Calculated properties

lone Mo adatom on stepped Re(0001) at the B step (triangular microfacet)
functional: transition-state theory on RPBE with r²SCAN+rVV10's prefactor
remark: the same calculation in r2SCAN+rVV10 missed its lab check on barriers
single-path rate of adatom descent at the step via the hopping mechanism at 25 °C: 7.9e-10 s⁻¹
single-path rate of adatom descent at the step via the hopping mechanism at 100 °C: 1.8e-05 s⁻¹
single-path rate of adatom descent at the step via the hopping mechanism at 250 °C: 1.7 s⁻¹
single-path rate of adatom descent at the step via the hopping mechanism at 400 °C: 980 s⁻¹

single Al adatom at a square-microfacet (A-type) step on the Os(0001) surface
functional: transition-state theory on RPBE with r²SCAN+rVV10's prefactor
remark: the same calculation in r2SCAN+rVV10 missed its lab check on barriers; only a scale, as the barrier is under 3 kT
single-path rate of adatom descent at the step via the hopping mechanism at 250 °C: 3.8e+11 s⁻¹
single-path rate of adatom descent at the step via the hopping mechanism at 400 °C: 6.4e+11 s⁻¹

single Sb adatom at a densely packed step edge of Ni(100)
functional: transition-state theory on RPBE
remark: the same calculation in r2SCAN+rVV10 missed its lab check on barriers
single-path rate of adatom descent at the step via the hopping mechanism at 25 °C: 2.5e-06 s⁻¹
single-path rate of adatom descent at the step via the hopping mechanism at 100 °C: 0.010 s⁻¹
single-path rate of adatom descent at the step via the hopping mechanism at 250 °C: 130 s⁻¹
single-path rate of adatom descent at the step via the hopping mechanism at 400 °C: 26000 s⁻¹

a single Mg adatom at an A step (with a square microfacet) of Ru(0001)
functional: transition-state theory on RPBE with PBEsol's prefactor
remark: the same calculation in r2SCAN+rVV10 missed its lab check on barriers
single-path rate of adatom descent at the step via the hopping mechanism at 25 °C: 2.8e+08 s⁻¹
single-path rate of adatom descent at the step via the hopping mechanism at 100 °C: 1.7e+09 s⁻¹
single-path rate of adatom descent at the step via the hopping mechanism at 250 °C: 1.3e+10 s⁻¹
single-path rate of adatom descent at the step via the hopping mechanism at 400 °C: 4e+10 s⁻¹

lone Ag adatom on stepped Mg(0001) at the B step (triangular microfacet)
functional: transition-state theory on PBEsol with r²SCAN+rVV10's prefactor
remark: the same calculation in r2SCAN+rVV10 missed its lab check on barriers; the adatom is metastable, as it's lower once it enters or rearranges the surface
single-path rate of adatom descent at the step via the hopping mechanism at 25 °C: 1.4e+07 s⁻¹
single-path rate of adatom descent at the step via the hopping mechanism at 100 °C: 1.4e+08 s⁻¹
single-path rate of adatom descent at the step via the hopping mechanism at 250 °C: 2.1e+09 s⁻¹
single-path rate of adatom descent at the step via the hopping mechanism at 400 °C: 9.3e+09 s⁻¹

single Pd adatom at a square-microfacet (A-type) step on the Ag(111) surface
functional: transition-state theory on PBEsol with r²SCAN+rVV10's prefactor
remark: the same calculation in r2SCAN+rVV10 missed its lab check on barriers
single-path rate of adatom descent at the step via the hopping mechanism at 25 °C: 0.19 s⁻¹
single-path rate of adatom descent at the step via the hopping mechanism at 100 °C: 76 s⁻¹
single-path rate of adatom descent at the step via the hopping mechanism at 250 °C: 68000 s⁻¹
single-path rate of adatom descent at the step via the hopping mechanism at 400 °C: 3e+06 s⁻¹